Calculated properties

Mo4SSe7 in Pm, +1.5% biaxial strain in the (001) plane
functional: rev-vdW-DF2
volume per atom: 20.6 Å3/atom

theta-Al2O3 in C2/m, +2% biaxial strain in the (001) plane
functional: DFT (PBE)
maximum first-shell bond length around oxygen: 2.051 Å
out-of-plane strain normal to (001): -0.899 %

Ba2YPaO6 in Fm-3m, at 5 GPa
functional: r2SCAN meta-GGA
volume per atom: 16.4 Å3/atom

6R-CaSi2 in R-3m, started as R-3m (form 2)
functional: DFT (PBEsol)
remark: doubtful
basal-plane Drude plasma energy ħω_p: 3.189 eV

Ag2In in P63/mmc
functional: SevenNet-0 (machine-learned potential)
formation energy from the elements: -0.01 eV per atom

AlTa3C in Pm-3m
functional: r2SCAN meta-GGA
lowest zone-center optical phonon frequency (negative if imaginary): 125.3 cm⁻¹

ordered Mg0.4Zn0.6O in R3m, under 6 GPa
functional: mBJ
harmonic mean of the directional hole effective masses: 1.380 m₀

V2MnSr3O9 in P1
functional: r2SCAN meta-GGA
largest single-site spin moment (m_max): 2.830 μ_B

ordered Sc0.625Al0.375N in Pm, Pm ordering, 33% unlike pairs
functional: MACE-MPA-0 (machine-learned potential)
volume per atom: 10.4 Å3/atom

cubic CsPbBr3 in Pm-3m
functional: DFT (PBEsol)
m_e*: 0.19 m₀

Ga2B3N3As2 in Cm
functional: PBE0@PBE
theoretical min. direct gap: 2.408 eV

TiCs4Se4 in P-43m
functional: DFT (PBEsol)
formation energy from the elements: -1.21 eV per atom

InPO4 in P3121, applied [1-100]–[11-20] shear of +1.5%
functional: r²SCAN+rVV10
m_e*: 0.48 m₀

AlGa5N5P in P3m1
functional: DFT (PBEsol)
lattice parameter a: 3.260 Å
length of lattice vector c: 16.22 Å
volumetric mass density: 5.304 g/cm^3
mean nearest-neighbour distance: 1.970 Å

C54 TiSi2 in Fddd, +2% uniaxial strain along [001]
functional: DFT (PBE)
electronic DOS in a window of about ±0.2 eV centered on the Fermi energy: 0.380 states/eV per atom

CuLi4AsF3 in P6/mmm
functional: PET-MAD-S 1.6 (machine-learned potential)
Hill shear modulus: 17.57 GPa
E_Hill: 46.37 GPa
single-crystal elastic constant C11: 68.93 GPa
single-crystal elastic constant C12: 25.01 GPa
single-crystal elastic constant C13: 22.24 GPa
single-crystal elastic constant C33: 117.8 GPa